Boltzmann equation in PET-MAD, on a structure that the potential relaxed and DFT didn't predicts that AcAs2La [P4/mmm] (temperature: 300) has a κC/(κP + κC) at 300 K (phonon BTE, ML potential) of 0.34 %, a four-phonon scattering rate normalized to the total rate for heat-carrying phonons at 300 K (BTE with MLP force constants) of 14.4 %, a mean free path above which phonons carry half of the heat at 300 K (Boltzmann transport, machine-learned potential) of 39.3 nm, an a-axis lattice thermal conductivity at 300 K (BTE, machine-learned potential) of 8.88 W m-1 K-1, a lattice thermal conductivity along the b axis at 300 K from the Boltzmann transport equation with a machine-learning potential of 8.88 W m-1 K-1 and a κL,c(300 K) from MLIP + phonon BTE of 8.62 W m-1 K-1. Boltzmann equation in PET-MAD, on a structure that the potential relaxed and DFT didn't gives CdRbSb [Pbca] (temperature: 300) a κC/(κP + κC) at 300 K (phonon BTE, ML potential) of 18.00 %, a four-phonon scattering rate normalized to the total rate for heat-carrying phonons at 300 K (BTE with MLP force constants) of 12.0 %, a mean free path above which phonons carry half of the heat at 300 K (Boltzmann transport, machine-learned potential) of 14.0 nm, an a-axis lattice thermal conductivity at 300 K (BTE, machine-learned potential) of 0.35 W m-1 K-1, a lattice thermal conductivity along the b axis at 300 K from the Boltzmann transport equation with a machine-learning potential of 0.63 W m-1 K-1 and a κL,c(300 K) from MLIP + phonon BTE of 0.83 W m-1 K-1.